Calculated properties

Compound & Symmetry & System & Method & Result & experiment \\
\hline
Zn$_3$Ta$_2$O$_8$ & C2/c & gap: G0W0, wavelength: 589, thickness: 500 & r2SCAN with independent particles and G0W0's gap & polarization anisotropy of the absorption onset 0.15 eV; optical absorption coefficient α at 589 nm 0.00 per μm; theoretical maximum solar cell efficiency for a film 500 nm thick 0.0 %; high-frequency dielectric constant ε$_∞$ in the independent-particle approximation 3.80; Abbe's number 41.9 & - \\
In$_3$AlP$_4$ & I$\bar{4}$2m & gap: HSE06, wavelength: 589, thickness: 500 & r2SCAN with independent particles and HSE06's gap & polarization anisotropy of the absorption onset 0.06 eV; optical absorption coefficient α at 589 nm 0.00 per μm; theoretical maximum solar cell efficiency for a film 500 nm thick 17.7 %; high-frequency dielectric constant ε$_∞$ in the independent-particle approximation 8.44 & - \\
KAlTe$_2$ & I4/mcm & gap: HSE06, wavelength: 589, thickness: 500 & r2SCAN with independent particles and HSE06's gap & polarization anisotropy of the absorption onset 0.17 eV; optical absorption coefficient α at 589 nm 0.00 per μm; theoretical maximum solar cell efficiency for a film 500 nm thick 2.1 %; high-frequency dielectric constant ε$_∞$ in the independent-particle approximation 5.43 & - \\
Ba$_2$HfO$_4$ & I4/mmm & gap: HSE06, wavelength: 589, thickness: 500 & r2SCAN with independent particles and HSE06's gap & polarization anisotropy of the absorption onset 0.32 eV; optical absorption coefficient α at 589 nm 0.00 per μm; theoretical maximum solar cell efficiency for a film 500 nm thick 0.0 %; high-frequency dielectric constant ε$_∞$ in the independent-particle approximation 3.86; Abbe's number 39.7 & - \\
TiBaOF4 & Pbcm, no. 57 & gap: HSE06, wavelength: 589, thickness: 500 & r2SCAN with independent particles and HSE06's gap & polarization anisotropy of the absorption onset 0.63 eV; optical absorption coefficient α at 589 nm 0.00 per μm; theoretical maximum solar cell efficiency for a film 500 nm thick 0.0 %; high-frequency dielectric constant ε$_∞$ in the independent-particle approximation 2.93; Abbe's number 37.8 & - \\
half-Heusler NbRuSb & F-43m & gap: G0W0, wavelength: 589, thickness: 50 & r2SCAN with independent particles and G0W0's gap & polarization anisotropy of the absorption onset 0.00 eV; optical absorption coefficient α at 589 nm 76.52 per μm; theoretical maximum solar cell efficiency for a film 50 nm thick 4.76 %; high-frequency dielectric constant ε$_∞$ in the independent-particle approximation 20.38 & - \\
CaCu2SiTe3S & Cm & - & r2SCAN with independent particles and HSE06's gap & polarization anisotropy of the absorption onset 0.31 eV; high-frequency dielectric constant ε$_∞$ in the independent-particle approximation 7.85; theoretical maximum solar cell efficiency for a film 30 nm thick 5.03 %; optical absorption coefficient α at 589 nm 0.36 per μm & - \\
Bi$_4$O$_7$ & P$\bar{1}$ & - & r2SCAN with independent particles and HSE06's gap & polarization anisotropy of the absorption onset 0.23 eV; high-frequency dielectric constant ε$_∞$ in the independent-particle approximation 5.53; theoretical maximum solar cell efficiency for a film 500 nm thick 9.2 %; optical absorption coefficient α at 589 nm 0.00 per μm & - \\
BaCrO$_4$ & Pnma & gap: HSE06, wavelength: 589, thickness: 500 & r2SCAN with independent particles and HSE06's gap & polarization anisotropy of the absorption onset 0.07 eV; optical absorption coefficient α at 589 nm 0.00 per μm; theoretical maximum solar cell efficiency for a film 500 nm thick 0.0 %; high-frequency dielectric constant ε$_∞$ in the independent-particle approximation 4.09; Abbe's number 20.6 & - \\
ZrPtSn & F$\bar{4}$3m & gap: own, wavelength: 2000, thickness: 500 & r2SCAN with independent particles and HSEsol's gap & polarization anisotropy of the absorption onset 0.00 eV; optical absorption coefficient α at 2000 nm 0.00 per μm; theoretical maximum solar cell efficiency for a film 500 nm thick 10.2 %; high-frequency dielectric constant ε$_∞$ in the independent-particle approximation 14.61 & - \\
Ca$_4$TiSn$_3$Si$_4$O$_{20}$ & P$\bar{1}$ & gap: HSE06, wavelength: 589, thickness: 500 & r2SCAN with independent particles and HSE06's gap & polarization anisotropy of the absorption onset 0.08 eV; optical absorption coefficient α at 589 nm 0.00 per μm; theoretical maximum solar cell efficiency for a film 500 nm thick 0.0 %; high-frequency dielectric constant ε$_∞$ in the independent-particle approximation 3.14; Abbe's number 48.0 & - \\
RbLiBeTe2 & Cmme & gap: HSE06, wavelength: 589, thickness: 500 & r2SCAN+rVV10 with independent particles and HSE06's gap & polarization anisotropy of the absorption onset 0.08 eV; optical absorption coefficient α at 589 nm 0.00 per μm; theoretical maximum solar cell efficiency for a film 500 nm thick 0.5 %; high-frequency dielectric constant ε$_∞$ in the independent-particle approximation 5.15; Abbe's number 14.1 & - \\
Bi$_2$Te$_4$O$_{11}$ & C2/c & gap: HSE06, wavelength: 589, thickness: 500 & r2SCAN with independent particles and HSE06's gap & polarization anisotropy of the absorption onset 0.08 eV; optical absorption coefficient α at 589 nm 0.00 per μm; theoretical maximum solar cell efficiency for a film 500 nm thick 0.0 %; high-frequency dielectric constant ε$_∞$ in the independent-particle approximation 4.66; Abbe's number 21.1 & - \\
Zn$_3$CoFe$_8$O$_{16}$ & P$\bar{4}$m2 & - & r2SCAN+U with independent particles and r2SCAN+U's gap & polarization anisotropy of the absorption onset 0.39 eV; high-frequency dielectric constant ε$_∞$ in the independent-particle approximation 5.20; optical absorption coefficient α at 589 nm 0.57 per μm; theoretical maximum solar cell efficiency for a film 50 nm thick 3.9 % & - \\
SrCaGe & Pnma & - & r2SCAN with independent particles and HSE06's gap & polarization anisotropy of the absorption onset 0.73 eV; high-frequency dielectric constant ε$_∞$ in the independent-particle approximation 12.62; theoretical maximum solar cell efficiency for a film 500 nm thick 26.7 %; optical absorption coefficient α at 589 nm 54.64 per μm & - \\
Cu2ZnIn2S5 & Cm & - & r2SCAN+rVV10 with independent particles and HSE06's gap & polarization anisotropy of the absorption onset 0.28 eV; high-frequency dielectric constant ε$_∞$ in the independent-particle approximation 6.94; theoretical maximum solar cell efficiency for a film 500 nm thick 29.8 %; optical absorption coefficient α at 589 nm 6.31 per μm & - \\
Ga2SbAs & I-42d & gap: HSE06, wavelength: 589, thickness: 500 & r2SCAN with independent particles and HSE06's gap & polarization anisotropy of the absorption onset 0.04 eV; optical absorption coefficient α at 589 nm 5.76 per μm; theoretical maximum solar cell efficiency for a film 500 nm thick 29.2 %; high-frequency dielectric constant ε$_∞$ in the independent-particle approximation 12.02 & - \\
Sb$_2$OS$_2$ & P$\bar{1}$ & - & r2SCAN with independent particles and HSE06's gap & polarization anisotropy of the absorption onset 0.46 eV; high-frequency dielectric constant ε$_∞$ in the independent-particle approximation 8.96; theoretical maximum solar cell efficiency for a film 500 nm thick 23.4 %; optical absorption coefficient α at 589 nm 1.04 per μm & - \\
Rb$_2$Ti$_4$O$_9$ & C2/m & gap: own, wavelength: 589, thickness: 500 & r2SCAN with independent particles and r2SCANh's gap & polarization anisotropy of the absorption onset 0.22 eV; optical absorption coefficient α at 589 nm 0.00 per μm; theoretical maximum solar cell efficiency for a film 500 nm thick 0.0 %; high-frequency dielectric constant ε$_∞$ in the independent-particle approximation 4.11; Abbe's number 24.5 & - \\
beta-AgAlO$_2$ & - & gap: HSE06, wavelength: 589, thickness: 500 & r2SCAN with independent particles and HSE06's gap & polarization anisotropy of the absorption onset 0.20 eV; optical absorption coefficient α at 589 nm 0.00 per μm; theoretical maximum solar cell efficiency for a film 500 nm thick 6.3 %; high-frequency dielectric constant ε$_∞$ in the independent-particle approximation 3.54 & - \\
wurtzite-derived Mg2SbN3 & Cmc21 & gap: HSE06, wavelength: 775, thickness: 500 & r2SCAN with independent particles and HSE06's gap & polarization anisotropy of the absorption onset 0.32 eV; optical absorption coefficient α at 775 nm 0.00 per μm; theoretical maximum solar cell efficiency for a film 500 nm thick 6.6 %; high-frequency dielectric constant ε$_∞$ in the independent-particle approximation 4.74; Abbe's number 13.0 & - \\
CaMnSnO4 & Imma & - & r2SCAN+U with independent particles and r2SCAN+U's gap & polarization anisotropy of the absorption onset 0.16 eV; high-frequency dielectric constant ε$_∞$ in the independent-particle approximation 3.74; optical absorption coefficient α at 589 nm 0.22 per μm; theoretical maximum solar cell efficiency for a film 50 nm thick 0.5 % & - \\
Sc$_3$VO$_6$ & Ia$\bar{3}$ & gap: own, wavelength: 589, thickness: 50 & r2SCAN+U with independent particles and r2SCAN+U's gap & polarization anisotropy of the absorption onset 0.00 eV; optical absorption coefficient α at 589 nm 0.00 per μm; theoretical maximum solar cell efficiency for a film 50 nm thick 0.8 %; high-frequency dielectric constant ε$_∞$ in the independent-particle approximation 4.54 & - \\
CsTeSe$_3$ & P2$_1$/c & - & r2SCAN with independent particles and HSE06's gap & polarization anisotropy of the absorption onset 0.31 eV; high-frequency dielectric constant ε$_∞$ in the independent-particle approximation 8.73; theoretical maximum solar cell efficiency for a film 500 nm thick 21.2 %; optical absorption coefficient α at 589 nm 13.12 per μm & - \\
BaIn$_2$Sb$_4$ & Pnma & - & r2SCAN+rVV10 with independent particles and HSE06's gap & polarization anisotropy of the absorption onset 0.26 eV; high-frequency dielectric constant ε$_∞$ in the independent-particle approximation 20.03; theoretical maximum solar cell efficiency for a film 500 nm thick 14.7 %; optical absorption coefficient α at 589 nm 62.11 per μm & - \\
LTO La$_2$CuO$_4$ & - & - & r2SCAN+U with independent particles and r2SCAN+U's gap & polarization anisotropy of the absorption onset 0.95 eV; high-frequency dielectric constant ε$_∞$ in the independent-particle approximation 5.44; optical absorption coefficient α at 589 nm 4.52 per μm; theoretical maximum solar cell efficiency for a film 30 nm thick 8.1 % & electronic permittivity = 5 \\
MgTa2O6 & Pbcn & gap: HSE06, wavelength: 800, thickness: 500 & r2SCAN with independent particles and HSE06's gap & polarization anisotropy of the absorption onset 0.01 eV; optical absorption coefficient α at 800 nm 0.00 per μm; theoretical maximum solar cell efficiency for a film 500 nm thick 0.0 %; high-frequency dielectric constant ε$_∞$ in the independent-particle approximation 4.14; Abbe's number 38.8 & - \\
TiSnO$_4$ & Cmmm & gap: HSE06, wavelength: 589, thickness: 500 & r2SCAN with independent particles and HSE06's gap & polarization anisotropy of the absorption onset 0.45 eV; optical absorption coefficient α at 589 nm 0.00 per μm; theoretical maximum solar cell efficiency for a film 500 nm thick 0.0 %; high-frequency dielectric constant ε$_∞$ in the independent-particle approximation 4.64; Abbe's number 23.9 & - \\
Cu$_2$HgGeSeS$_3$ & Cm & - & r2SCAN with independent particles and HSE06's gap & polarization anisotropy of the absorption onset 0.05 eV; high-frequency dielectric constant ε$_∞$ in the independent-particle approximation 9.29; theoretical maximum solar cell efficiency for a film 500 nm thick 30.4 %; optical absorption coefficient α at 589 nm 11.00 per μm & - \\
Cu$_2$CdGeTeSe$_3$ & Cm & - & r2SCAN with independent particles and HSE06's gap & polarization anisotropy of the absorption onset 0.12 eV; high-frequency dielectric constant ε$_∞$ in the independent-particle approximation 10.39; theoretical maximum solar cell efficiency for a film 500 nm thick 24.8 %; optical absorption coefficient α at 589 nm 24.57 per μm & - \\
InSe$_2$ & C2/m & - & r2SCAN with independent particles and HSE06's gap & polarization anisotropy of the absorption onset 0.22 eV; high-frequency dielectric constant ε$_∞$ in the independent-particle approximation 9.29; theoretical maximum solar cell efficiency for a film 500 nm thick 13.0 %; optical absorption coefficient α at 589 nm 14.15 per μm & - \\
Al2SbAs & I-42d & - & r2SCAN+rVV10 with independent particles and HSE06's gap & polarization anisotropy of the absorption onset 0.05 eV; high-frequency dielectric constant ε$_∞$ in the independent-particle approximation 9.12; optical absorption coefficient α at 589 nm 0.00 per μm & - \\